Al<sub>3</sub>Sc (Pm-3m) (L12 phase, uniaxially compressed along [100] with the remaining stresses relaxed to zero) was studied in PBEsol (remark: not checked against measurements), where its ideal strength in compression (first peak of true stress vs. strain) equals 18.2 GPa and its nominal compressive strain at the stress maximum equals 11.5 %. Within PBEsol, NbAl<sub>3</sub> (I4/mmm) (D0₂₂, [001] uniaxial compression, all other stress components zero) (remark: not checked against measurements) is found to have an ideal strength in compression (first peak of true stress vs. strain) of 34.1 GPa and a nominal compressive strain at the stress maximum of 14 %. Within RPBE, AlAs (F-43m) (under uniaxial compression along [100], all other stress components relaxed) (remark: not checked against measurements) is found to have an ideal strength in compression (first peak of true stress vs. strain) of 8.24 GPa and a nominal compressive strain at the stress maximum of 22 %.